First-principles data

| Crystal | System | Theory | Effective coordination number around Sn | Average bond length of Sn [Å] | Effective coordination number around Hf | Average bond length of Hf [Å] | Effective coordination number around Zr | Average bond length of Zr [Å] |
|---|---|---|---|---|---|---|---|---|
| Sn-alloyed polar Pca2₁ Hf0.5Zr0.5O2 with Sn on 6.25% of cation sites | +2% biaxial strain relative to the polar phase's (111) plane, lowest-energy orientation for this phase, one Hf15Zr15Sn2O64 SQS cell | r2SCAN+rVV10 | 6.0 | 2.093 | 6.6 | 2.137 | 6.6 | 2.152 |